First-principles data

* a free-standing (10-10) film of 6 cation layers cut from wurtzite (P63mc) AlN, 2×1 cell, with 3 H2O taken up on each face per 31 Å² cell: one-shot HSE06 on r2SCAN+rVV10 orbitals and geometries (remark: not checked against measurements) relative energy (bulk P63mc wurtzite plus free H2O at 0 K set to zero) -240.0 meV per cation